First-principles data

compound  space group  system  theory  density of electronic states g(E) within roughly 0.4 eV on either side of the Fermi level [states/eV per atom]
monoclinic WB  C2/c  neutral vacancy on the tungsten sublattice (VW), supercell size: 32 atoms  r²SCAN+rVV10  0.307